In experiments on bulk LiGaO2 (Pna21), the band gap is 5.2 eV.
Q: What does HSE06@PBE give for the (110) surface of LiGaO2 (space group P4/mmm) (8.5 Å film)?
A: The theoretical energy gap is 2.2 eV.

Q: What does DFT (LDA) give for a Se atom occupying a S lattice site (Se_S) in β-HgS (site fraction 1/16)?
A: The theoretical HOMO-LUMO energy gap ΔE_HL is 0.000 eV.

Task: estimate the DFT-PBE result for TaCu (space group R3̄m, No. 166).
Answer: unit-cell edge length a 2.802 Å and unit-cell parameter c 13.89 Å

Q: What does PBE+D3(BJ) give for ordered PtS₀.₅Se₁.₅ (space group P3m1, No. 156)?
A: The density of states within about 0.4 eV of the Fermi energy is 0.230 states/eV per atom.

Q: What does DFT-PBEsol give for the (100) face of Ni₂InSb (space group Pmn2₁, No. 31) (3.8 Å slab)?
A: The surface energy per unit area is 1.1 J/m^2.

Task: estimate the DFT-PBEsol result for neutral Si on the Pb site (Si_Pb) in CaNi₄PbSi₂ (space group P6̄m2, No. 187) (calculated in a cell of 32 atoms).
Answer: density of states within about 0.4 eV of the Fermi energy 0.596 states/eV per atom

Task: estimate the RPBE result for Ca₄BiSbO (space group Cmcm, No. 63) (remark: doubtful: it includes the strain energy of another functional's geometry).
Answer: energy of mixing ΔE_mix (reference states: Ca₄Sb₂O and Ca₄Bi₂O, both in space group I4/mmm) 0.996 meV atom⁻¹

Task: estimate the DFT-PBE result for ordered Hf₀.₅Ti₀.₅VSi₄ (space group Cm, No. 8).
Answer: density of states within about 0.4 eV of the Fermi energy 0.509 states/eV per atom and energy of mixing ΔE_mix (reference states: TiVSi₄ and HfVSi₄, both in space group Amm2) 10.41 meV atom⁻¹